DFT results

| Compound | System | Functional | Remark | Result |
|---|---|---|---|---|
| MoO(CH3)Cl(ads) → MoO(CH3)(ads) + Cl(ads) on the Mo(110) surface | - | rev-vdW-DF2 | this method missed its lab check | reaction barrier measured from the adsorbed reactant 0.19 eV |
| CH3C(C)CHC(CH3)CHO(ads) → CH3C(C)CC(CH3)CHO(ads) + H(ads) on the Ru(10-11) surface | - | r2SCAN+rVV10//rev-vdW-DF2 | the same calculation in rev-vdW-DF2 missed its lab check | reaction barrier measured from the adsorbed reactant 0.68 eV |
| C2H2* → 2 CH* on B-precovered Rh(111) (23.8 B/nm²) | surface cell area 1.01 nm² | optB88-vdW//rev-vdW-DF2 | the same calculation in rev-vdW-DF2 missed its lab check on clean surfaces' barriers; the surface itself rearranges; the layer rearranges into a lower form than its reference; the layer has a lower arrangement that the search missed; counts from the reactant's rearranged layer; the top may be too high, as its layer is in a higher form than the reactant's | reaction barrier measured from the adsorbed reactant 1.07 eV; activation energy of the reverse reaction from the separately adsorbed products 0.98 eV |
| the reaction COH* → OH* + C* on Ir(111) | - | rev-vdW-DF2 | this method missed its lab check | reaction barrier measured from the adsorbed reactant 1.71 eV |
| cleavage of hydrogen from surface-bound (CH3)3CNH2, with (CH3)3CNH and H both staying adsorbed, on Al3Ta(110) terminated by aluminum | - | optB88-vdW//rev-vdW-DF2 | the same calculation in rev-vdW-DF2 missed its lab check | reaction barrier measured from the adsorbed reactant 1.20 eV; apparent activation energy relative to the gas-phase reactant -0.03 eV |